crystal, space group, theory, B0 [GPa]
Ga5In3N8, "P3m1, trigonal", PET-OMAD-S (machine-learned potential), 155
RhCu2Al4, Cmmm, LDA, 147